Computed values

bare (111) face of copper, reaction Ru(EtCp)2 → C14H17Ru* + H* (by C-H scission; Ru(EtCp)2 = bis(ethylcyclopentadienyl)ruthenium) at a full inhibitor layer of CF3COOH (bound by CF3COOH → C2O2F3* + ½ H2; 6.1 per nm²), less one molecule per cell,, A = 1.48 nm² per cell; r²SCAN+rVV10; Bader charge of the reacting Cu atom at the transition state 0.21 e; Bader charge of the reacting C atom at the transition state -0.15 e; Bader charge of the reacting H atom at the transition state -0.18 e